Computed values

We ran r2SCAN on a Zn atom (bonded to 5 O; 3.91 Å from the defect) at an O vacancy holding one H (charge +1; as H on metal; the missing O was bonded to 2 In and 1 Ga; nearest metals Ga at 1.8 Å, In at 2.2 Å, In at 3.0 Å, Ga at 3.7 Å and Ga at 3.7 Å) in amorphous InGaZnO4 (remark: such values missed their lab check; a learned potential made the glass) and found that its C_Q(⁶⁷Zn) is 14.9 MHz and its asymmetry η$_{Q}$ of the quadrupole coupling tensor is 0.69.